DFT results

We ran r²SCAN on a suspended 1.54 nm diameter [110]-oriented nanowire of Ta (Im-3m, #229) (48 atoms/cell) (remark: this method missed its lab check on elements' work functions; magnetic here, unlike the bulk, perhaps spuriously) and found that its work function is 3.95 eV.
We ran rev-vdW-DF2 on an adlayer of dmap on Ni/Si-terminated NiSi(010) (axes b < a < c) (1.73 nm² cell, dmap: 1-dimethylamino-2-propoxide) and found that its work function Φ at 4.0 nm⁻² is 2.95 eV and its Δq_Bader per adsorbate (mean, negative for electron gain) at 4.0 nm⁻² is -0.84 e.
When initially bare Ag(111), after adsorbing 4.6 S per nm² (0.86 nm² cell) is calculated with r2SCAN+rVV10 (remark: a rebuilt layer, which a real surface needn't reach; this method missed its lab check on level shifts), the work function is 5.39 eV and the modification-induced work function change, ΔΦ is 0.88 eV.
We ran RPBE on rescaled r2SCAN geometries on a suspended 0.76 nm diameter [2-1-10]-oriented nanowire of Pd2Al3 (P-3m1, #164) (12 atoms/cell, cell formula Al7Pd5) (remark: this method missed its lab check on elements' work functions; partly reconstructed from the ideal cut) and found that its work function is 4.16 eV.
When a free-standing 1.19 nm diameter [110] nanowire of Al2Sc (Fd-3m) (33 atoms per repeat, as Al22Sc11) is calculated with RPBE on rescaled r2SCAN geometries (remark: this method missed its lab check on elements' work functions), the work function is 3.78 eV.
When a free-standing 2.98 nm thick (001) film of TiSi2 (Fddd) (with a the shortest axis and c the longest, 14 atomic layers, with 5.1 F atoms/nm² adsorbed in an ordered layer on the top face) is calculated with PBEsol on rescaled r2SCAN geometries (remark: this method missed its lab check on elements' work functions), the WF (avg. of top and bottom faces) is 4.66 eV.
We ran RPBE on rescaled r2SCAN geometries on a free-standing 0.93 nm diameter [010] nanowire of Ru2Si (Pnma) (21 atoms per repeat, as Ru14Si7) (remark: this method missed its lab check on elements' work functions) and found that its work function is 4.37 eV.
When a suspended 0.41 nm diameter [001]-oriented nanowire of HfSi2 (Cmcm, #63) (3 atoms/cell, cell formula HfSi2) is calculated with RPBE on rescaled r2SCAN geometries (remark: this method missed its lab check on elements' work functions), the work function is 4.06 eV.
We ran rev-vdW-DF2//r2SCAN+rVV10 on Br adsorbed on clean Nb(110), coverage 4.3 nm⁻² (0.92 nm² supercell) (remark: r2SCAN+rVV10 missed its lab check on level shifts) and found that its work function is 4.29 eV and its modification-induced work function change, ΔΦ is -0.43 eV.
When a suspended 1.02 nm diameter [100]-oriented nanowire of TiSi (Pnma, #62) (36 atoms/cell, cell formula Ti18Si18) is calculated with RPBE on rescaled r2SCAN geometries (remark: this method missed its lab check on elements' work functions), the work function is 3.84 eV.
When O adsorbed on clean Ir(100), coverage 27.2 nm⁻² (1.18 nm² supercell) is calculated with RPBE//r2SCAN+rVV10 (remark: a rebuilt layer, which a real surface needn't reach; r2SCAN+rVV10 missed its lab check on level shifts), the work function is 5.40 eV and the modification-induced work function change, ΔΦ is 0.00 eV.
We ran RPBE on rescaled r2SCAN geometries on an unsupported 0.49-nm-thick nanosheet with (0001) faces, made of Ta2N (P-3m1, #164) (3 atomic layers, Ta termination top and bottom, bulk-truncated d12(Ta–N) = 1.26 Å) (remark: this method missed its lab check on elements' work functions) and found that its work function is 4.70 eV.
We ran rev-vdW-DF2 on CH3O adlayer on the Rh(100) surface (supercell area of 1.16 nm²) and found that its work function Φ at 0.9 nm⁻² is 5.01 eV, its Δq_Bader per adsorbate (mean, negative for electron gain) at 0.9 nm⁻² is -0.41 e, its work function Φ at 2.6 nm⁻² is 4.48 eV, its Δq_Bader per adsorbate (mean, negative for electron gain) at 2.6 nm⁻² is -0.41 e, its work function Φ at 4.3 nm⁻² is 4.15 eV and its Δq_Bader per adsorbate (mean, negative for electron gain) at 4.3 nm⁻² is -0.44 e.
We ran r²SCAN on a suspended 1.6 nm diameter [100]-oriented nanowire of TiN (Fm-3m, #225) (90 atoms/cell, cell formula Ti45N45) (remark: this method missed its lab check on elements' work functions) and found that its work function is 2.73 eV.
When an unsupported 1.95-nm-thick nanosheet with (100) faces, made of OsAl (Pm-3m, #221) (13-atomic-layer slab with two Al-terminated surfaces) is calculated with RPBE on rescaled r2SCAN geometries (remark: this method missed its lab check on elements' work functions), the work function is 3.02 eV.
When a free-standing 1.88 nm thick (101) film of Os2Al3 (I4/mmm) (31 atomic layers, both faces Al-terminated and cut 0.59 Å above the next Al layer) is calculated with r²SCAN (remark: this method missed its lab check on elements' work functions; magnetic here, unlike the bulk, perhaps spuriously), the work function is 3.95 eV.
When an unsupported 1.12-nm-thick nanosheet with (110) faces, made of W (Im-3m, #229) (slab of 5 atomic layers, ordered N adlayer (7 atoms/nm²) on the top surface) is calculated with RPBE on rescaled r2SCAN geometries (remark: this method missed its lab check on elements' work functions), the WF (avg. of top and bottom faces) is 5.05 eV.
We ran rev-vdW-DF2 on Cl adlayer on the Al-terminated Ni2Al3(10-11) surface (supercell area of 1.21 nm²) (remark: the surface itself rearranges) and found that its work function Φ at 11.6 nm⁻² is 5.26 eV and its Δq_Bader per adsorbate (mean, negative for electron gain) at 11.6 nm⁻² is -0.83 e.
When an unsupported 0.68-nm-thick nanosheet with (112) faces, made of NbAs (I41md, #109) (6-atomic-layer slab, asymmetric termination, ordered F adsorption on the Nb-terminated top side at a coverage of 3.2 × 10¹⁴ atoms/cm²) is calculated with r²SCAN (remark: this method missed its lab check on elements' work functions; magnetic here, unlike the bulk, perhaps spuriously), the WF (avg. of top and bottom faces) is 4.45 eV.
We ran rev-vdW-DF2 on an adlayer of atomic Al on Al/Cu-terminated θ-CuAl2(101) (1.41 nm² cell) (remark: lies above a mixture of thinner and denser layers in rev-vdW-DF2) and found that its work function Φ at 6.4 nm⁻² is 4.26 eV, its Δq_Bader per adsorbate (mean, negative for electron gain) at 6.4 nm⁻² is 0.17 e, its work function Φ at 8.5 nm⁻² is 4.23 eV, its Δq_Bader per adsorbate (mean, negative for electron gain) at 8.5 nm⁻² is 0.15 e, its work function Φ at 10.7 nm⁻² is 4.35 eV and its Δq_Bader per adsorbate (mean, negative for electron gain) at 10.7 nm⁻² is 0.18 e.
When an unsupported 0.39-nm-thick nanosheet with (101) faces, made of Ta2Si (I4/mcm, #140) (6 atomic layers, Ta termination top and bottom, bulk-truncated d12(Ta–Si) = 0.34 Å) is calculated with PBEsol on rescaled r2SCAN geometries (remark: this method missed its lab check on elements' work functions), the work function is 4.23 eV.
When a suspended 1.36 nm diameter [110]-oriented nanowire of ScAl (Pm-3m, #221) (36 atoms/cell, cell formula Al18Sc18) is calculated with r²SCAN (remark: this method missed its lab check on elements' work functions; magnetic here, unlike the bulk, perhaps spuriously), the work function is 3.57 eV.
We ran PBEsol on rescaled r2SCAN geometries on a suspended 0.77 nm diameter [001]-oriented nanowire of Al3Hf (I4/mmm, #139) (D0₂₂ phase, 24 atoms per 1D unit cell, Al18Hf6) (remark: this method missed its lab check on elements' work functions; partly reconstructed from the ideal cut) and found that its work function is 3.78 eV.
When an unsupported 0.71-nm-thick nanosheet with (0001) faces, made of WC (P-6m2, #187) (5 atomic layers, W-terminated on both sides, ordered F adlayer of 6.8 atoms/nm² on the top surface) is calculated with PBEsol on rescaled r2SCAN geometries (remark: this method missed its lab check on elements' work functions), the WF (avg. of top and bottom faces) is 4.51 eV.
When an adlayer of EtCp on Al-terminated NiAl(100) (1.0 nm² cell) is calculated with rev-vdW-DF2, the work function Φ at 4.0 nm⁻² is 3.68 eV and the Δq_Bader per adsorbate (mean, negative for electron gain) at 4.0 nm⁻² is -1.39 e.
We ran PBEsol on rescaled r2SCAN geometries on a free-standing 1.89 nm thick (001) film of Pt2Si (I4/mmm) (13 atomic layers, both faces Si-terminated) (remark: this method missed its lab check on elements' work functions) and found that its work function is 4.86 eV.
When a free-standing 1.3 nm thick (0001) film of TaN (P-6m2) (9 atomic layers, both faces Ta-terminated, with 6.7 N atoms/nm² adsorbed in an ordered layer on the top face) is calculated with r²SCAN (remark: this method missed its lab check on elements' work functions), the WF (avg. of top and bottom faces) is 5.39 eV.
When a suspended 0.45 nm diameter [100]-oriented nanowire of PdSi (Pnma, #62) (6 atoms/cell, cell formula Pd3Si3) is calculated with r²SCAN (remark: this method missed its lab check on elements' work functions; partly reconstructed from the ideal cut; counted from a Fermi level inside its gap), the work function is 4.36 eV.
When S-covered ZrN(100) at a coverage of 14.3 S atoms/nm², starting from the clean surface (0.84 nm² supercell) is calculated with rev-vdW-DF2//r2SCAN+rVV10 (remark: a rebuilt layer, which a real surface needn't reach; its electronic state is in doubt; the slab may be too thin), the work function is 5.04 eV and the modification-induced work function change, ΔΦ is 2.31 eV.
When a free-standing 0.64 nm diameter [110] nanowire of Mo3Si (Pm-3n) (15 atoms per repeat, as Mo11Si4) is calculated with RPBE on rescaled r2SCAN geometries (remark: this method missed its lab check on elements' work functions), the work function is 3.59 eV.
When an unsupported 0.77-nm-thick nanosheet with (0001) faces, made of Al3Ir (P63/mmc, #194) (6 atomic planes, both surfaces truncated at the Al plane 1.32 Å above the next Al/Ir plane) is calculated with RPBE on rescaled r2SCAN geometries (remark: this method missed its lab check on elements' work functions), the work function is 3.63 eV.
We ran PBEsol on rescaled r2SCAN geometries on a suspended 0.95 nm diameter [001]-oriented nanowire of PtSi (Pnma, #62) (28 atoms/cell, cell formula Pt14Si14) (remark: this method missed its lab check on elements' work functions; partly reconstructed from the ideal cut; counted from a Fermi level inside its gap) and found that its work function is 4.67 eV.